formula	space group	method	result
Ag₂RhLa₈	C2/m	DFT-r2SCAN	La 5d electron count per atom (filled states) 2.3; E_F-referenced center of mass of the occupied La 5d partial DOS -1.22 eV; La 4f electron count per atom (filled states) 0.1; E_F-referenced center of mass of the occupied La 4f partial DOS -1.18 eV; Rh 4d electron count per atom (filled states) 8.3; E_F-referenced center of mass of the occupied Rh 4d partial DOS -2.75 eV
CuMnV4O12	C2	r²SCAN+U	O 2p electron count per atom (filled states) 4.8; occupied O 2p band center relative to the valence band maximum -3.91 eV
Nb7Ni6	R-3m	DFT-r2SCAN	Nb 4d electron count per atom (filled states) 4.3; E_F-referenced center of mass of the occupied Nb 4d partial DOS -2.31 eV; Ni 3d electron count per atom (filled states) 8.7; E_F-referenced center of mass of the occupied Ni 3d partial DOS -2.44 eV
MnHf₆Te₂	P6̄2m	DFT-r2SCAN	Te 5p electron count per atom (filled states) 4.1; E_F-referenced center of mass of the occupied Te 5p partial DOS -5.51 eV
Sc₈As₃P₃S	R3̄m	DFT-r2SCAN	P 3p electron count per atom (filled states) 4.1; E_F-referenced center of mass of the occupied P 3p partial DOS -3.21 eV; S 3p electron count per atom (filled states) 4.8; E_F-referenced center of mass of the occupied S 3p partial DOS -5.14 eV
C₁₅H₁₀F₃NO₂	P2₁	r²SCAN+rVV10	C 2p electron count per atom (filled states) 2.7; occupied C 2p band center relative to the valence band maximum -5.21 eV; H 1s electron count per atom (filled states) 0.7; occupied H 1s band center relative to the valence band maximum -5.68 eV; O 2p electron count per atom (filled states) 4.3; occupied O 2p band center relative to the valence band maximum -3.64 eV
AgCoSe₂O₆	Pna2₁	r²SCAN+U	Ag 4d electron count per atom (filled states) 9.9; occupied Ag 4d band center relative to the valence band maximum -1.71 eV; Co 3d electron count per atom (filled states) 7.1; occupied Co 3d band center relative to the valence band maximum -2.63 eV; Se 4p electron count per atom (filled states) 2.1; occupied Se 4p band center relative to the valence band maximum -5.61 eV
C15H14BrNO	P-1	r²SCAN+rVV10	C 2p electron count per atom (filled states) 2.8; occupied C 2p band center relative to the valence band maximum -4.91 eV; H 1s electron count per atom (filled states) 0.7; occupied H 1s band center relative to the valence band maximum -5.62 eV; O 2p electron count per atom (filled states) 4.4; occupied O 2p band center relative to the valence band maximum -4.60 eV
LiLa2AsO6	C2/m	DFT-r2SCAN	As 4p electron count per atom (filled states) 1.1; occupied As 4p band center relative to the valence band maximum -4.95 eV; O 2p electron count per atom (filled states) 4.9; occupied O 2p band center relative to the valence band maximum -2.02 eV
MnV₃P₆O₂₄	P1	r²SCAN+U	O 2p electron count per atom (filled states) 4.9; occupied O 2p band center relative to the valence band maximum -3.94 eV
V₄Sr₇Te₁₂O₄₁	P1̄	DFT-r2SCAN	O 2p electron count per atom (filled states) 5.0; occupied O 2p band center relative to the valence band maximum -2.31 eV
C₄H₅N₃O₂	P2₁/c	r²SCAN+rVV10	C 2p electron count per atom (filled states) 2.4; occupied C 2p band center relative to the valence band maximum -4.66 eV; H 1s electron count per atom (filled states) 0.7; occupied H 1s band center relative to the valence band maximum -5.24 eV; O 2p electron count per atom (filled states) 4.4; occupied O 2p band center relative to the valence band maximum -2.90 eV